Calculated properties

formula  space group  case  functional  remark  result
6H-perovskite Ba3NiIr2O9  -  -  r2SCAN meta-GGA  -  Ir–O nearest-neighbor distance 1.94 angstrom; Ni–O nearest-neighbor distance 2.05 angstrom; Ba–O nearest-neighbor distance 2.88 angstrom
CaZn2  P63/mmc, #194  isolated Pd impurity  r2SCAN meta-GGA  it replaces Zn  solution energy at the solubility limit -0.03 eV; volume change ΔV -1.9 Å³ per solute atom
Tl2PbCu(NO2)6 (010)  Fmmm, #69  a half-occupied layer of Tl2O4 termination above N  r2SCAN meta-GGA  -  perpendicular relaxation of the outermost thallium atoms away from the slab's central plane -0.34 angstrom; perpendicular relaxation of the outermost oxygen atoms away from the slab's central plane -0.05 angstrom
Ag3BO3 (silver orthoborate)  R-3c, #167  N_{O} center  r2SCAN with HSE06 band edges  -  zero-phonon line for hole capture in charge state -1 1.55 eV; lattice relaxation energy for hole capture by the -1 charge state 0.45 eV; average vibrational quantum for hole capture by a center of charge -1 44 meV; classical hole capture barrier (q = -1) 0.66 eV; photoluminescence peak energy for radiative recombination of a valence-band hole with the defect in charge state -1 1.09 eV; 300 K emission peak width (FWHM) for capture of a VBM hole by the -1 charge state 0.40 eV
Sr2LaSbO6 (010)  P21/c, #14  O termination above O and SrO, from the bulk band edges  HSE06 hybrid DFT  -  conduction band minimum below the vacuum level 1.17 eV
CaNi5Si2 (011)  Immm, #71  Ca termination above Ni and, on the other side, Ni termination above Si  r2SCAN meta-GGA  -  mean specific surface energy 1.83 J m⁻²; tensile surface stress averaged over both faces and all in-plane directions 1.1 N/m
Sc3AlO6 (10-11)  R-3, #148  a half-occupied layer of Sc termination above O and O, from the bulk band edges  HSE06 hybrid DFT  -  conduction band minimum below the vacuum level 0.42 eV
Y0.25Bi0.75VO4  I41/amd  random alloy  HSE06 hybrid DFT  -  calculated Eg (with SOC) 3.83 eV; calculated bowing parameter b of the energy gap 1.11 eV; optical bowing coefficient including spin–orbit interaction 1.31 eV
SrIrSi (001)  P4/nmm, #129  Sr termination above Si  r2SCAN+rVV10  -  perpendicular relaxation of the outermost strontium atoms away from the slab's central plane -0.04 angstrom
4H-silicon carbide  P63mc, #186  (O_{C} + O_{C}) complex  HSE06 hybrid DFT  shallow levels aren't counted  minimum stable charge -1 e
MgW0.75Mo0.25O4  P2/c  random alloy  r2SCAN meta-GGA  -  cell volume per atom 10.9 A^3/atom
Er2MgSe4  Fd-3m, #227  F_{Se} center  HSE06 hybrid DFT  4f levels left out  (+/0) CTL above the VBM 2.15 eV; (+/0) CTL below the CBM 0.03 eV